{"formula": "o-hafnia", "sg": "No. 29", "case": "(C_O + H_i) complex, charge 0, spin 1/2, on the O site with 3 Hf at a mean 2.10 Å, about C1 symmetry, nucleus: O with 4 Hf at 2.14 to 2.28 Å and 1 H at 2.34 Å, 2.73 Å from the atom with the most spin", "xc": "hybrid DFT (HSE06)", "remark": "this charge is never the stable one; the electron may be partly the host's own", "PAW-sphere p spin population of the atom [electrons]": 0.015}